Simulation summary

ZnAl2Se4 (zinc aluminum selenide) (Pm); DFT-HSE06; calculated min. direct gap: 2.06 eV [observed: ZnAl2Se4 (I-4): band gap 3.68 eV (single crystal, 10 K, direct, from A exciton series limit, E||c, excitonic reflection spectra)]
CsAg3S2 (R-3m); HSEsol; calculated min. direct gap: 2.48 eV; calculated density: 4.21 g/cc; energy above the convex hull of competing phases: 28 meV atom⁻¹
YTeBr (Pmmn); DFT-HSE06; calculated min. direct gap: 2.17 eV
AlSiS3 (C2/m); r²SCANh; calculated min. direct gap: 3.77 eV; calculated density: 2.51 g/cc; energy above the convex hull of competing phases: 51 meV atom⁻¹